Calculated properties

SrLiNaBr4 [Cm, monoclinic], at 3 GPa by TASK => calculated lowest direct band-gap energy E_dir 6.544 eV
La4Se3SCl4 [Pm, monoclinic], +2.4% biaxial strain in the (001) plane by mTASK => calculated lowest direct band-gap energy E_dir 2.800 eV